At the r²SCAN level, the (10-12) surface plane of YVB4 [P6/mmm] shows a surface energy of 2.30 J/m2.

According to r²SCAN, the (100) surface of Ca2Tm6CP6 [Fm-3m] has a surface energy of 0.73 J/m2.